First-principles data

| crystal | case | method | remark | reaction energy with each species adsorbed separately [eV] |
|---|---|---|---|---|
| Al(N(CH3)2)(Me-amd)_ad → Al(Me-amd)_ad + N(CH3)2_ad on an Al3Sc(111) slab with a mixed Al/Sc top layer | Me-amd: N,N'-dimethylacetamidinate | rev-vdW-DF2 | this method puts whole depositions too far uphill | 0.61 |